* low-density a-InGaZnO<sub>4</sub> (ρ = 5.53 g/cm³), O atom (bonded to 3 In; 2.65 Å from the defect) at an O vacancy (charge 0; the missing O was bonded to 2 In and 1 Ga; nearest metals In at 1.5 Å, Ga at 1.7 Å, In at 2.5 Å, Zn at 3.2 Å and In at 3.5 Å): HSE06 on r2SCAN geometries (remark: such values missed their lab check; a learned potential made the glass) C_Q(¹⁷O) 5.91 MHz